r²SCAN gives a (100)-oriented Mg2LaInSi surface (space group I4mm, No. 107) (8.8 Å film) an electron work function of 3.62 eV.
r²SCAN predicts that Zr5N5O2 (space group C2/m, No. 12) has a lattice parameter along the a axis of 10.51 Å, a lattice constant b of 3.096 Å and a c of 9.178 Å.
r2SCAN+SOC predicts that In incorporated on the Ga sublattice (InGa) in Sc4RhPd2Ga (space group R-3m, No. 166) (1 in 4) has a density of electronic states g(E) within roughly 0.4 eV on either side of the Fermi level of 0.559 states/eV per atom.
r²SCAN predicts that a neutral Cs-on-Rb antisite (CsRb) in CsRbCd2P2 (space group P-3m1, No. 164) (24-atom cell, from the pure elements) has a formation enthalpy of 0.08 eV.
LDA predicts that Ge substituting for In (site 2 of 3) in In3Ga5N8 (space group Cm) (1 in 6) has a calculated max. energy gap near EF of 0.936 eV and a calculated occupied-unoccupied gap of 0.000 eV.
rev-vdW-DF2 gives V3SnSe8 (space group P-3m1, No. 164) a calculated Eg of 0.00 eV.
r²SCAN predicts that Au7In6Sb2 (space group P-3m1, No. 164) has a lattice parameter along the a axis of 4.581 Å, a c of 19.19 Å, a volumetric mass density of 11.01 g/cm³, an avg. NN distance rNN of 2.805 Å and a minimum nearest-neighbour distance of 2.750 Å.
LDA predicts that Si incorporated on the Cu sublattice (SiCu) in Cu2SnTe3 (space group Cm, No. 8) (1 in 10) has a density of electronic states g(E) within roughly 0.4 eV on either side of the Fermi level of 0.385 states/eV per atom.
GGA-PBEsol predicts that a (100)-oriented Cd2Hg2ZnSe5 surface (space group I-4m2, No. 119) (8.5 Å film) has a calculated direct band gap of 0.861 eV.
HSE06@PBE gives a (010)-oriented InGaAl2P2Sb2 surface (space group Cm, No. 8) (6.2 Å film) an EA of 4.18 eV.
HISS gives the (001) surface of NpS2 (space group P4/nmm) (7.5 Å film) a magnetization M of 1.29 μ_B/atom.
GGA-PBEsol gives Sc2MnAlC (space group C2/m, No. 12) an average volume per atom of 14.9 Å^3/atom.
HSE predicts that a neutral Ba interstitial (Ba_i) in Na16Ba6N (space group Im-3m, No. 229) (46-atom cell) has a density of electronic states g(E) within roughly 0.4 eV on either side of the Fermi level of 0.669 states/eV per atom.
r2SCAN+D3(BJ)-ATM gives a neutral Ta-on-Sn antisite (site 2 of 2) in Ta2Sn3Se10 (space group P-3m1) (45-atom cell, from the pure elements) a formation enthalpy of -1.20 eV.
HSE predicts that a neutral P-on-As antisite (PAs) (site 3 of 4) in Ga8P3As4Sb (space group Pm, No. 6) (32-atom cell) has a calculated max. energy gap near EF of 1.146 eV and a calculated occupied-unoccupied gap of 1.146 eV.
SG4 predicts that a (001)-oriented Cs2MoO2S2 surface (space group C2/c, No. 15) (8.7 Å film) has an EA of 2.72 eV.